DFT results

When a slab cut parallel to the (110) plane of BaSr2Zn (about 8 Å thick (on the ordered crystal's own axes), with K for the outermost Ba) is calculated with N12, the WF is 2.31 eV. When La2CoSi(11-20) surface (space group R3m) (4.0 Å film) is calculated with HISS, the WF is 3.12 eV. When the (010) surface of PdZn5 (space group Cmmm) (11.5 Å film) is calculated with DFT (r2SCAN), the WF is 4.44 eV. We ran r2SCAN+rVV10 on ScNi2Al2(100) surface (space group P4/nmm) (7.6 Å film) and found that its WF is 4.28 eV. When Hf3NbCN2(100) surface (space group Imm2) (11.1 Å film) is calculated with v2-sregTM, the WF is 3.20 eV. We ran DFT-PBEsol on ordered Ta0.125Nb0.875(100) surface (space group I4/mmm) (6.9 Å film) and found that its WF is 4.73 eV. We ran DFT (LDA) on a slab cut parallel to the (100) plane of Mg2LaZn2 (about 9 Å thick (on the ordered crystal's own axes)) and found that its WF is 3.53 eV. When LaPdGaAl(11-20) surface (space group R3m) (8.5 Å film) is calculated with DFT (r2SCAN), the WF is 3.71 eV. When ScAgGa(10-10) surface (space group P-62m) (12.8 Å film) is calculated with hybrid DFT (HSE06), the WF is 3.93 eV. When a 2D form of Nb2RhS6 (space group C2/m) (1 layer) is calculated with WC, the WF is 6.02 eV. We ran DFT (LDA) on a 2D form of TiSTe (space group P2/m) (1 layer) and found that its WF is 5.20 eV. When Au8Ag(110) surface (space group I4/mmm) (6.1 Å film) is calculated with MS0, the WF is 5.16 eV. When a slab cut parallel to the (001) plane of CaIn2Ir4Sn4 (about 14 Å thick (on the ordered crystal's own axes), with Ge for the outermost Sn) is calculated with DFT-PBEsol, the WF is 4.86 eV. When the (100) surface of MnFeGe (space group Pnma) (12.8 Å film) is calculated with HISS, the WF is 3.42 eV. When the (010) surface of Hf2ZrRhAu2Al3 (space group Amm2) (11.6 Å film) is calculated with optB88-vdW, the WF is 4.00 eV. We ran HISS+SOC on a slab cut parallel to the (001) plane of RhPt3In (about 8 Å thick ({110} on the underlying tetragonal axes), with Cd for the outermost In) (remark: doubtful: this k-mesh is coarse for a metal) and found that its WF is 5.00 eV. When a slab cut parallel to the (11-20) plane of BaMoF6 (about 11 Å thick (on the ordered crystal's own axes), with Br for the outermost F) is calculated with DFT-PBEsol, the WF is 5.55 eV. We ran DFT (r2SCAN) on Ru2NiCu(110) surface (space group P4/mmm) (3.6 Å film) and found that its WF is 4.76 eV. When the (110) surface of La2ScAg (space group P4mm) (20.1 Å film) is calculated with DFT-PBEsol, the WF is 3.09 eV. We ran DFT-PBEsol on a neutral As-on-Si antisite (site 2 of 3) in a sheet of SiAs (36-atom cell) and found that its WF is 4.06 eV. When ordered Zr2CTe0.5Se0.5(11-20) surface (space group P-6m2) (6.9 Å film) is calculated with HSEsol, the WF is 3.71 eV. We ran HSE12s on the (100) surface of HfMoGe (space group Pnma) (7.0 Å film) and found that its WF is 3.02 eV. We ran v2-sregTM on a slab cut parallel to the (100) plane of Ba3Pd7In2 (about 14 Å thick (on the ordered crystal's own axes), with Ga for the outermost In) (remark: doubtful: a label or description may not fit the structure that was computed) and found that its WF is 3.38 eV. When a (10-10) film of CrIr5 (about 12 Å thick ({11-20} on the underlying hexagonal axes), with Co for the outermost Ir) is calculated with DFT-PBEsol (remark: doubtful), the WF is 4.71 eV.